Within r2SCAN with HSE06 band edges, an O interstitial in MgPdPt2O6 in Cmmm, #65 is found to have an unpaired-electron count n_unp at a net charge of +1 of 1 and an unpaired-electron count n_unp at a net charge of 0 of 0.00.
Within r2SCAN with HSE06 band edges, a Li atom occupying a Ca lattice site in Ca5(BO3)3F in Cm, #8 (site 4b at 0.23 0.18 0.64) (remark: further charges may be stable) is found to have an unpaired-electron count n_unp at a net charge of 0 of 1 and an unpaired-electron count n_unp at a net charge of -1 of 0.00.
Within r2SCAN with HSE06 band edges, Ni on Cu's site in BaCu2Se2 in Pnma (site 4c at 0.08 0.25 0.46) is found to have an unpaired-electron count n_unp at a net charge of +1 of 2, an unpaired-electron count n_unp at a net charge of 0 of 1 and an unpaired-electron count n_unp at a net charge of -1 of 0.00.
A F atom occupying an O lattice site in Sr6SnO8 in Fm-3m, #225 (site 24e at 0.21 0 0) was studied in r2SCAN with HSE06 band edges, where its unpaired-electron count n_unp at a net charge of +1 equals 0.00, its unpaired-electron count n_unp at a net charge of 0 equals 1 and its unpaired-electron count n_unp at a net charge of -1 equals 0.00.
B vacancy in Tm3B5O12 in Pmna (site 8i at 0.2 0.47 0.15) was studied in r2SCAN with HSE06 band edges, where its unpaired-electron count n_unp at a net charge of +2 equals 1, its unpaired-electron count n_unp at a net charge of +1 equals 0.00, its unpaired-electron count n_unp at a net charge of -1 equals 2, its unpaired-electron count n_unp at a net charge of -2 equals 1 and its unpaired-electron count n_unp at a net charge of -3 equals 0.00.
Interstitial O in Te2O3F2 in P-1 was studied in r2SCAN+rVV10 with HSE06 band edges, where its unpaired-electron count n_unp at a net charge of +2 equals 0.00, its unpaired-electron count n_unp at a net charge of 0 equals 0.00, its unpaired-electron count n_unp at a net charge of -1 equals 1 and its unpaired-electron count n_unp at a net charge of -2 equals 0.00.
Within r2SCAN+rVV10 with HSE06 band edges, a Zn-on-Te antisite in ZnBeTe2 in Pmn21, #31 (site 2a at 0 0.1 0.38) is found to have an unpaired-electron count n_unp at a net charge of +2 of 0.00, an unpaired-electron count n_unp at a net charge of +1 of 1, an unpaired-electron count n_unp at a net charge of 0 of 0.00, an unpaired-electron count n_unp at a net charge of -1 of 1 and an unpaired-electron count n_unp at a net charge of -2 of 0.00.
Within r2SCAN with HSE06 band edges, the Zn vacancy in Ba2ZnO3 in C2/c, #15 (remark: further charges may be stable) is found to have an unpaired-electron count n_unp at a net charge of +1 of 1, an unpaired-electron count n_unp at a net charge of -1 of 1 and an unpaired-electron count n_unp at a net charge of -2 of 0.00.
K vacancy in K2AgSbS4 in Pnn2 (site 2b at 0 0.5 0.34) was studied in r2SCAN+rVV10 with HSE06 band edges (remark: further charges may be stable), where its unpaired-electron count n_unp at a net charge of 0 equals 1 and its unpaired-electron count n_unp at a net charge of -1 equals 0.00.
Within r2SCAN+rVV10 with HSE06 band edges, the Al vacancy in ordered CuGa0.5Al0.5Te2 in I-4, #82 is found to have an unpaired-electron count n_unp at a net charge of 0 of 1, an unpaired-electron count n_unp at a net charge of -2 of 1 and an unpaired-electron count n_unp at a net charge of -3 of 0.00.
The Ta vacancy in Li5TaO5 in C2/m, #12 was studied in r2SCAN with HSE06 band edges (remark: further charges may be stable), where its unpaired-electron count n_unp at a net charge of 0 equals 1, its unpaired-electron count n_unp at a net charge of -2 equals 1, its unpaired-electron count n_unp at a net charge of -3 equals 0.00, its unpaired-electron count n_unp at a net charge of -4 equals 1 and its unpaired-electron count n_unp at a net charge of -5 equals 0.00.
Within r2SCAN with HSE06 band edges, N on O's site in NaPrO2 in I41/amd (remark: further charges may be stable) is found to have an unpaired-electron count n_unp at a net charge of +3 of 2, an unpaired-electron count n_unp at a net charge of +2 of 1, an unpaired-electron count n_unp at a net charge of 0 of 1 and an unpaired-electron count n_unp at a net charge of -1 of 0.00.
As vacancy in Be2Si2As3P in C2 (site 4c at 0.25 0.26 0.77) was studied in r2SCAN with HSE06 band edges, where its unpaired-electron count n_unp at a net charge of +1 equals 0.00, its unpaired-electron count n_unp at a net charge of 0 equals 1 and its unpaired-electron count n_unp at a net charge of -1 equals 0.00.
A Mn atom occupying a Sb lattice site in double perovskite Ba2YSbO6 was studied in r2SCAN with HSE06 band edges, where its unpaired-electron count n_unp at a net charge of +2 equals 4, its unpaired-electron count n_unp at a net charge of +1 equals 3, its unpaired-electron count n_unp at a net charge of 0 equals 4, its unpaired-electron count n_unp at a net charge of -1 equals 3, its unpaired-electron count n_unp at a net charge of -2 equals 4 and its unpaired-electron count n_unp at a net charge of -3 equals 5.
Within r2SCAN+rVV10 with HSE06 band edges, a Sr interstitial in γ-Sr2GeSe4 (remark: further charges may be stable) is found to have an unpaired-electron count n_unp at a net charge of +2 of 0.00 and an unpaired-electron count n_unp at a net charge of +1 of 1.
A Cr atom occupying an As lattice site in orpiment (As2S3) in P21/c, #14 (site 4e at 0.38 0.18 0.01) was studied in r2SCAN+rVV10 with HSE06 band edges, where its unpaired-electron count n_unp at a net charge of +1 equals 2, its unpaired-electron count n_unp at a net charge of 0 equals 3 and its unpaired-electron count n_unp at a net charge of -1 equals 4.